Calculated properties

compound, system, method, remark, ¹⁷O quadrupole coupling constant (C_Q) [MHz]
amorphous InGaZnO4, "O atom (bonded to 2 In and 1 Ga; 2.73 Å from the defect) at interstitial H (charge -1; as H on metal; nearest metals In at 1.9 Å, In at 2.0 Å, Ga at 3.2 Å, Ga at 3.3 Å and Ga at 3.4 Å)", LAK on r2SCAN geometries, such values missed their lab check; a learned potential made the glass; usually not the lowest form at this charge; includes a lasting rearrangement of the glass, 5.51